Simulation summary

According to LDA, As2 Ta3 (#83) (fixed V$_{3}$As$_{2}$ cell) has a density of states within about 0.4 eV of the Fermi level of 0.439 states/eV per atom. According to r2SCAN+D3(BJ), Mo3 Pt1 S7 Te1 (#6) (+2.4% [100] uniaxial strain) has a longest distance from Te to its first shell of neighbours of 2.735 Å and a mean transverse strain of -0.458 %.